Calculated properties

ωB97M-V without VV10//ωB97X-D3(BJ) predicts that gaseous Nb(NMe2)2 (name: bis(dimethylamido)niobium) (remark: not checked against measurements) has an electronic contribution to the mean static polarizability of 20.1 Å^3.

r²SCAN+rVV10 gives CF$_2$ adsorbed on hydroxylated hexagonal La$_2$O$_3$(0001) with 10.0 OH per nm² (coverage 0.83 per nm², reacted: split into CO (with O from the surface, unbound) and 2 × F (on La), 2 C-F bonds opened) (remark: not checked against measurements; one of several forms of this termination; the surface is metastable, as it has a lower form; other products may be lower) a reactive adsorption energy from the gas (negative if exothermic) of -4.50 eV.

RPBE-D3//r²SCAN+rVV10 gives the N$_2$H$_4$ + chlorinated monoclinic HfO$_2$($\bar{1}$11) system with 2.3 terminal and 6.9 bridging Cl per nm² (adsorbed as the whole molecule, 0.76 per square nanometre) (remark: not checked against measurements) an E$_{ads}$ (negative for stable adsorption) of -0.61 eV.

rev-vdW-DF2 predicts that H2 adsorbed on Ru(0001) precovered with 5.9 C2H5 per nm² (1.02 nm² cell) (remark: a rough estimate, and no saddle) has an E$_{pen}$ through the adlayer (relative to the gas phase) of 0.26 eV.